DFT results

compound  symmetry  theory  mean Y–neighbor distance (12 nearest neighbors) [Å]  mean Sc–neighbor distance (12 nearest neighbors) [Å]
YSc3Cu4Si4  C2/m  r²SCAN  2.998  2.896